Simulation summary

With r2SCAN, we obtain for the neutral Au vacancy (next to 6 Ag and 6 Au) in Au2Ag in I4_1/amd (24-atom simulation cell, Ag-rich chemical potentials) a formation energy of 0.72 eV.
Calculations on a neutral Sb antisite on the vanadium site in NbVGe2Sb2 in P4mm (24-atom supercell, elemental reference states) with MACE-MPA-0 (machine-learned potential) yield a formation energy of 3.05 eV.
With rMS-RPBEl, we obtain for the neutral B vacancy (next to 2 N) in B4N3P in Amm2 (64-atom supercell, elemental reference states) (remark: doubtful: it includes the strain energy of another functional's geometry) a formation energy of -0.65 eV.
With HSE06, we obtain for a neutral P interstitial in Y2ZrP3 in I4/mmm (30-atom supercell, elemental reference states) (remark: doubtful: it includes the strain energy of another functional's geometry) a formation energy of 1.53 eV.
With r2SCAN+rVV10, we obtain for the neutral In vacancy (site 5 of 7) in ordered In0.875Ga0.125P0.875Sb0.125 in Cm (32-atom supercell, elemental reference states) a formation energy of 4.07 eV.
Calculations on a neutral In vacancy (site 3 of 8) in a sheet of In4Se3S (32-atom cell, from the pure elements) with PBEsol+D3 (remark: doubtful: it includes the strain energy of another functional's geometry) yield a formation energy of 2.33 eV.
Calculations on a neutral He interstitial in Fe2AlGe in Pm-3m (32-atom cell, from the pure elements) with r2SCAN+rVV10 (remark: doubtful: it includes the strain energy of another functional's geometry) yield a formation energy of 4.60 eV.
Calculations on a neutral O interstitial in Zr2O in P-3m1 (27-atom cell, O-rich) with HSE06 (remark: doubtful: it includes the strain energy of another functional's geometry) yield a formation energy of -5.45 eV.
With LDA, we obtain for neutral interstitial H in rocksalt ZrN in Fm-3m (32-atom simulation cell, N-rich chemical potentials) (remark: doubtful: it includes the strain energy of another functional's geometry) a formation energy of 1.01 eV.
Calculations on the neutral Ca vacancy in Ca2ZnGa7 in P-4m2 (30-atom supercell, elemental reference states) with PBEsol yield a formation energy of 2.66 eV.
With PET-MAD-S 1.6 (machine-learned potential), we obtain for a neutral Cd antisite on the Hg site in ordered Cd0.75Hg0.25Se in Pm (32-atom supercell under -1.2% (100) biaxial strain ({0001} of the parent hexagonal lattice), pure-element chemical potentials) a formation energy of -1.03 eV.
With r2SCAN, we obtain for the neutral Ca vacancy in Ca2Ir2Al3 in C2/m (28-atom supercell, elemental reference states) a formation energy of 2.92 eV.
With r2SCAN, we obtain for a neutral K interstitial in KMnF4 in P21/c (24-atom cell, from the pure elements) (remark: doubtful) a formation energy of -0.59 eV.
Calculations on a neutral Zn interstitial in SrPd2Zn in C2/m (36-atom cell, from the pure elements) with r2SCAN yield a formation energy of 2.16 eV.
With WC, we obtain for a neutral Au antisite on the La site in La2Au3Zn6 in P31m (33-atom supercell, elemental reference states) (remark: doubtful: it includes the strain energy of another functional's geometry) a formation energy of 3.11 eV.
With PBEsol, we obtain for a neutral Zn antisite on the Bi site in AgZnBi in C2/m (24-atom supercell, elemental reference states) (remark: doubtful: a reported test of magnetic order or of stability may not show what is said of it) a formation energy of 0.46 eV.
With BEEF-vdW, we obtain for the neutral N vacancy in Zr8N2O in C2/m (33-atom supercell, elemental reference states) (remark: doubtful: it includes the strain energy of another functional's geometry) a formation energy of 3.94 eV.
With mBEEF, we obtain for a neutral Te vacancy (site 2 of 4) in Pb6CdTe7 in I4/mmm (28-atom cell, from the pure elements) (remark: doubtful: it includes the strain energy of another functional's geometry) a formation energy of 1.99 eV.
With HSE06, we obtain for the neutral O vacancy in Lu5Si3O in Fmmm (36-atom supercell, elemental reference states) (remark: doubtful: it includes the strain energy of another functional's geometry) a formation energy of 6.03 eV.
With vdW-DF3-opt2, we obtain for the neutral Ti vacancy in Ti3Pd4 in R-3 (28-atom simulation cell, Pd-rich chemical potentials) (remark: doubtful: it includes the strain energy of another functional's geometry) a formation energy of 0.32 eV.
With r2SCAN, we obtain for the neutral Ge vacancy in GeSi2 in I4_1/amd (30-atom simulation cell, Ge-rich chemical potentials) a formation energy of 4.00 eV.
Calculations on the neutral Ta vacancy in Ta2Fe3Sn in P6_3/mmc (36-atom supercell, elemental reference states) with LDA (remark: doubtful: it includes the strain energy of another functional's geometry) yield a formation energy of 2.98 eV.
Calculations on a neutral Ir-on-Sb antisite in Y5Ir2Sb in Fmmm (32-atom cell, from the pure elements) with HSE06 (remark: doubtful: it includes the strain energy of another functional's geometry) yield a formation energy of 1.27 eV.
Calculations on a neutral O vacancy in FrBe2BO3F2 in R32 (36-atom cell, from the pure elements) with r2SCAN yield a formation energy of 7.35 eV.
With LDA, we obtain for the neutral Te vacancy (site 5 of 6) in ordered Cd0.375Zn0.625Te in Pmm2 (32-atom supercell, elemental reference states) (remark: doubtful: it includes the strain energy of another functional's geometry) a formation energy of 3.03 eV.
With r2SCAN, we obtain for the neutral Sc vacancy (site 4 of 5) in YSc5InN7 in Cm (28-atom supercell, elemental reference states) a formation energy of 10.02 eV.
With r2SCAN, we obtain for the neutral Co vacancy (site 1 of 4) in Ta2NbMoCo8 in P3m1 (36-atom supercell, elemental reference states) (remark: doubtful: it includes the strain energy of another functional's geometry) a formation energy of 1.46 eV.
Calculations on the neutral Bi vacancy in CsBiO2 in C2/c (32-atom supercell, elemental reference states) with r2SCAN yield a formation energy of 4.48 eV.
With N12, we obtain for the neutral Cd vacancy (site 3 of 3) in ordered Cd0.75Zn0.25Te in Pm (32-atom supercell, elemental reference states) (remark: doubtful: it includes the strain energy of another functional's geometry) a formation energy of 2.45 eV.
Calculations on a neutral Sr interstitial in Sr5Pd2Ag in Fmmm (32-atom cell, from the pure elements) with PET-MAD-S 1.6 (machine-learned potential) yield a formation energy of 2.50 eV.
With mBEEF, we obtain for a neutral S interstitial in Sb2STe2 in Cm (30-atom supercell, elemental reference states) (remark: doubtful: it includes the strain energy of another functional's geometry) a formation energy of 1.23 eV.
With r2SCAN+rVV10, we obtain for a neutral Co vacancy in a sheet of CoPtSe4 (36-atom cell, from the pure elements) a formation energy of 2.24 eV.